Computed values

Sr3Ag2Zn2P4 (space group P-3m1), +1.2% biaxial strain in the (10-10) plane by PET-OMat-S (machine-learned potential) => E(ε) − E(0) 2.353 meV atom⁻¹, average in-plane stress (tensile positive) 1.340 GPa
trigonal Mg$_2$SiO$_4$ (space group P$\bar{3}$m1), -2.25% [1$\bar{1}$00] uniaxial strain by LAK => median photon energy of the optical transitions 13.66 eV